Simulation summary

Compound  System  Method  Remark  Result
gaseous BaO  name: barium monoxide  binary-encounter-Bethe (BEB) theory on Hartree-Fock orbitals with an ωB97M-V threshold  not checked against measurements; too low, as an outer core shell is left out  total electron-impact ionization cross section at 8 eV 0.762 Å²
gaseous Mo(CO)4(NMe3)  name: tetracarbonyl(trimethylamine)molybdenum  binary-encounter-Bethe (BEB) theory on G0W0 levels//ωB97X-D3(BJ)  not checked against measurements  total electron-impact ionization cross section at 8 eV 0.361 Å²; total electron-impact ionization cross section at 10 eV 1.61 Å²; total electron-impact ionization cross section at 12 eV 2.82 Å²; total electron-impact ionization cross section at 15 eV 4.86 Å²; total electron-impact ionization cross section at 20 eV 10.9 Å²; total electron-impact ionization cross section at 30 eV 20.0 Å²
gaseous HfCl3(NH3)  name: amminetrichlorohafnium  binary-encounter-Bethe (BEB) theory on G0W0 levels//ωB97X-D3(BJ)  not checked against measurements  total electron-impact ionization cross section at 8 eV 0.227 Å²; total electron-impact ionization cross section at 10 eV 0.579 Å²; total electron-impact ionization cross section at 12 eV 1.06 Å²; total electron-impact ionization cross section at 15 eV 3.93 Å²; total electron-impact ionization cross section at 20 eV 8.34 Å²; total electron-impact ionization cross section at 30 eV 14.0 Å²
gaseous HfMe(OMe)  name: methoxo(methyl)hafnium  binary-encounter-Bethe (BEB) theory on G0W0 levels//ωB97X-D3(BJ)  not checked against measurements  total electron-impact ionization cross section at 8 eV 0.831 Å²; total electron-impact ionization cross section at 10 eV 1.81 Å²; total electron-impact ionization cross section at 12 eV 2.93 Å²; total electron-impact ionization cross section at 15 eV 4.73 Å²; total electron-impact ionization cross section at 20 eV 7.72 Å²; total electron-impact ionization cross section at 30 eV 11.5 Å²
gaseous Ta(NtBu)(OH)  name: (tert-butylimido)(hydroxo)tantalum  binary-encounter-Bethe (BEB) theory on G0W0 levels//ωB97X-D3(BJ)  not checked against measurements; spin-contaminated  total electron-impact ionization cross section at 8 eV 0.515 Å²; total electron-impact ionization cross section at 10 eV 1.45 Å²; total electron-impact ionization cross section at 12 eV 2.62 Å²; total electron-impact ionization cross section at 15 eV 5.18 Å²; total electron-impact ionization cross section at 20 eV 10.0 Å²; total electron-impact ionization cross section at 30 eV 16.5 Å²
gaseous P(NEt2)2(OH)  name: bis(diethylamino)(hydroxy)phosphine  binary-encounter-Bethe (BEB) theory on Hartree-Fock orbitals with an ωB97M-V threshold  not checked against measurements  total electron-impact ionization cross section at 8 eV 0.163 Å²; total electron-impact ionization cross section at 10 eV 0.694 Å²; total electron-impact ionization cross section at 12 eV 1.49 Å²; total electron-impact ionization cross section at 15 eV 3.64 Å²; total electron-impact ionization cross section at 20 eV 9.87 Å²; total electron-impact ionization cross section at 30 eV 19.7 Å²
gaseous SbS  name: antimony monosulfide  binary-encounter-Bethe (BEB) theory on G0W0 levels//ωB97X-D3(BJ)  not checked against measurements  total electron-impact ionization cross section at 8 eV 0.0756 Å²; total electron-impact ionization cross section at 10 eV 0.496 Å²; total electron-impact ionization cross section at 12 eV 1.62 Å²; total electron-impact ionization cross section at 15 eV 3.45 Å²; total electron-impact ionization cross section at 20 eV 5.79 Å²; total electron-impact ionization cross section at 30 eV 8.34 Å²
gaseous VO(NH2)  name: amidooxovanadium  binary-encounter-Bethe (BEB) theory on G0W0 levels//ωB97X-D3(BJ)  not checked against measurements  total electron-impact ionization cross section at 8 eV 0.00104 Å²; total electron-impact ionization cross section at 10 eV 0.236 Å²; total electron-impact ionization cross section at 12 eV 0.747 Å²; total electron-impact ionization cross section at 15 eV 1.93 Å²; total electron-impact ionization cross section at 20 eV 3.80 Å²; total electron-impact ionization cross section at 30 eV 6.24 Å²
gaseous BCl2(NMe3)  name: dichloro(trimethylamine)boron  binary-encounter-Bethe (BEB) theory on G0W0 levels//ωB97X-D3(BJ)  not checked against measurements  total electron-impact ionization cross section at 8 eV 0.300 Å²; total electron-impact ionization cross section at 10 eV 0.678 Å²; total electron-impact ionization cross section at 12 eV 1.44 Å²; total electron-impact ionization cross section at 15 eV 3.59 Å²; total electron-impact ionization cross section at 20 eV 8.14 Å²; total electron-impact ionization cross section at 30 eV 14.7 Å²